Calculated properties

orthorhombic CoPdNi2Ge2Si2 (Pmm2, No. 25), 1 + 1 superlattice by PBEsol -> mean density of states in a window of roughly ±0.4 eV centred on E_F 0.269 states/eV per atom
monoclinic GaAlSbAs (Cm, No. 8), 4 + 4 superlattice by PET-MAD-S 1.6 (machine-learned potential) -> ΔH_f -0.4 eV per atom